Calculated properties

[HSE06] h-BN [P63/mmc], Al on B's site next to a vacancy of N, at the measured lattice, charge 0, spin 1/2, about C2 symmetry, nucleus: B with 3 N at 1.44 Å, 2.47 Å from the atom with the most spin, mean of 2 alike: quadrupole coupling eQVzz/h of ¹¹B = 3.73 MHz, field-gradient asymmetry η = 0.04, net spin on the atom (in its Voronoi cell) = 0.012 electrons, net s spin on the atom (in its PAW sphere) = 0.003 electrons, net p spin on the atom (in its PAW sphere) = 0.009 electrons
[HSE06] β-silicon nitride, boron-on-silicon substitution complexed with a magnesium-on-silicon substitution, charge 0, spin 1/2, about C1 symmetry, nucleus: B with 3 N at 1.48 to 1.50 Å, part of the defect, 2.75 Å from the atom with the most spin: quadrupole coupling eQVzz/h of ¹¹B = 3.41 MHz, field-gradient asymmetry η = 0.08, net spin on the atom (in its Voronoi cell) = 0.000 electrons, net p spin on the atom (in its PAW sphere) = -0.003 electrons
[HSE06] 2H-aluminum nitride, boron-on-aluminum substitution complexed with the nitrogen vacancy, charge 0, spin 1/2, about Cs symmetry, nucleus: B with 3 N at 1.60 to 1.62 Å, part of the defect and with the most spin: quadrupole coupling eQVzz/h of ¹¹B = -0.14 MHz, net spin on the atom (in its Voronoi cell) = 0.521 electrons, net s spin on the atom (in its PAW sphere) = 0.048 electrons, net p spin on the atom (in its PAW sphere) = 0.226 electrons
[HSE06] rock-salt magnesium oxide, boron-on-magnesium substitution complexed with the oxygen vacancy, charge +2, spin 1/2, about Cs symmetry, nucleus: B with 3 O at 1.40 Å and 3 Mg at 2.44 to 2.45 Å, part of the defect, 4.87 Å from the atom with the most spin: quadrupole coupling eQVzz/h of ¹¹B = 3.50 MHz, field-gradient asymmetry η = 0.04, net spin on the atom (in its Voronoi cell) = 0.020 electrons, net p spin on the atom (in its PAW sphere) = -0.001 electrons
[r2SCAN on HSE06 geometries] Si2N2O [Cmc21], Al on Si's site next to B on Si's site, charge -1, spin 1/2, about C1 symmetry, nucleus: B with 1 O at 1.46 Å and 3 N at 1.57 to 1.62 Å, part of the defect, 1.62 Å from the atom with the most spin: quadrupole coupling eQVzz/h of ¹¹B = 0.47 MHz, net spin on the atom (in its Voronoi cell) = -0.014 electrons
[HSE06] wurtzite GaN [P63mc], B on Ga's site next to Mn on Ga's site, charge 0, spin 2, about C1 symmetry, nucleus: B with 4 N at 1.62 to 1.68 Å, part of the defect, 3.14 Å from the atom with the most spin: quadrupole coupling eQVzz/h of ¹¹B = -0.24 MHz, field-gradient asymmetry η = 0.70, net spin on the atom (in its Voronoi cell) = 0.013 electrons, net s spin on the atom (in its PAW sphere) = 0.003 electrons, net p spin on the atom (in its PAW sphere) = 0.007 electrons